First-principles data

Compound	Symmetry	System	Method	Remark	ω_max(Γ) [cm-1]
TaCuSi2	P4/nmm	on the lattice of HfCuSi2	PBEsol	without LO-TO splitting	337
rhombohedral Ba3SeO6	R-3, No. 148	-	PET-OMat-S+D3(BJ) (machine-learned potential)	without LO-TO splitting	662
AgZn4	C2/m	-	PBEsol	without LO-TO splitting	184
orthorhombic B5N3PAs	Imm2, No. 44	+2.25% shear deformation between [001] and [100]	GFN1-xTB (tight binding)	without LO-TO splitting	987